With r²SCAN + harmonic transition-state theory, we obtain for a near-interface Si dangling bond backed by three O, SiO2 on Si(001) (3.1 Å into the amorphous SiO2 from interface 1, total charge 0, reaction: Si• + NH3 → Si-NH2 + H) (remark: one path at one site in one model; the bonds that change differ from those named; the products have a lower arrangement; only H's modes are counted; no tunnelling; not checked against measurements) a hydrogen/deuterium rate ratio of the back reaction at 125 °C of 1.3 and a hydrogen/deuterium rate ratio of the back reaction at 400 °C of 1.4.
With r²SCAN + harmonic transition-state theory, we obtain for a Ge dangling bond (backed by two Si and one Ge) near the interface of SiO2 on relaxed Si0.25Ge0.75(001) (0.9 Å into the Si0.25Ge0.75 from interface 1, total charge 0, reaction: Ge-H + H2O → Ge-OH + H2) (remark: one path at one site in one model; an end point may not be fully relaxed; the products have a lower arrangement; only H's modes are counted, with one too many at the saddle; no tunnelling; not checked against measurements) a hydrogen/deuterium rate ratio of the back reaction at 125 °C of 1.0 and a hydrogen/deuterium rate ratio of the back reaction at 400 °C of 1.1.
With r²SCAN + harmonic transition-state theory, we obtain for a twofold-coordinated N with a dangling bond (bonded to two Si) near the Si4O5N2/Si(001) interface (3.7 Å into the amorphous Si4O5N2 from interface 2, total charge +1, reaction: N-H → bare N + H on a nearby anion) (remark: one path at one site in one model; the products have a lower arrangement; a carrier stays in the bands, so the reacting atoms have another charge; only H's modes are counted; no tunnelling; not checked against measurements) a hydrogen/deuterium rate ratio of the back reaction at 125 °C of 2.5 and a hydrogen/deuterium rate ratio of the back reaction at 400 °C of 1.9.